Calculated properties

| Crystal | System | Theory | Remark | ⁹¹Zr anisotropic hyperfine coupling constant b (A∥ = a + 2b) [MHz] |
|---|---|---|---|---|
| m-ZrO2 | pair made of zirconium-site niobium and zirconium-site lanthanum, charge +1, spin 1/2, about C1 symmetry, nucleus: Zr with 7 O at 2.03 to 2.32 Å, 2.23 Å from the atom with the most spin | DD-PBE0 on HSE06 geometries | a lower, rearranged state exists; the isotropic part lacks core polarization | -3.36 |